Calculated properties

Task: estimate the r²SCAN+rVV10 result for AgZn$_2$InSe$_4$ (silver zinc indium selenide) (#82).
Answer: density 5.60 g/cm³, energy above competing phases 11 meV/atom and cohesive energy 3.15 eV/atom

Q: What does r²SCAN give for Ba$_4$CuN$_3$ (barium copper nitride) (#10)?
A: The density is 4.98 g/cm³, the energy above competing phases is 50 meV/atom, the cohesive energy is 3.83 eV/atom and the states at Fermi level is 0.18 per eV per atom.

Q: What does r²SCAN+rVV10 give for ordered Mg$_{0.25}$Hg$_{0.75}$O (#5)?
A: The density is 9.95 g/cm³, the energy above competing phases is 37 meV/atom and the cohesive energy is 2.99 eV/atom.

Task: estimate the r²SCAN+U+rVV10 result for HgMnF$_5$ (mercury manganese fluoride) (#15).
Answer: density 5.99 g/cm³

Task: estimate the r²SCAN result for PdGa$_2$O$_5$ (palladium gallium oxide) (#58).
Answer: density 5.30 g/cm³, energy above competing phases 77 meV/atom and cohesive energy 4.39 eV/atom

Q: What does r²SCAN+rVV10 give for Mg$_5$Se$_3$ (magnesium selenide) (#63)?
A: The density is 3.52 g/cm³, the energy above competing phases is 33 meV/atom, the cohesive energy is 3.22 eV/atom and the states at Fermi level is 0.08 per eV per atom.

Task: estimate the r²SCAN+rVV10 result for CuAlSn$_2$O$_6$ (copper aluminum tin oxide) (#7).
Answer: density 5.65 g/cm³, energy above competing phases 93 meV/atom, cohesive energy 5.20 eV/atom and states at Fermi level 0.08 per eV per atom

Task: estimate the r²SCAN result for Sr$_3$Tm$_2$Si$_5$ (strontium thulium silicide) (#11).
Answer: density 4.95 g/cm³ and states at Fermi level 0.386 per eV per atom

Q: What does r²SCAN+rVV10 give for TiMn3RuP4 (Pmc21)?
A: The density is 5.57 g/cm³, the energy above competing phases is 79 meV/atom, the cohesive energy is 4.73 eV/atom and the states at Fermi level is 0.44 per eV per atom.

Q: What does r²SCAN+rVV10 give for Cu$_2$AsF (#194)?
A: The density is 6.87 g/cm³, the energy above competing phases is 266 meV/atom, the cohesive energy is 3.55 eV/atom and the states at Fermi level is 0.36 per eV per atom.

Task: estimate the r²SCAN+rVV10 result for PtGeBr$_4$ (#2).
Answer: density 5.20 g/cm³ and cohesive energy 3.17 eV/atom

Task: estimate the r²SCAN+rVV10 result for ZrAu$_2$OSe$_4$ (#11).
Answer: density 7.59 g/cm³, energy above competing phases 111 meV/atom and cohesive energy 4.36 eV/atom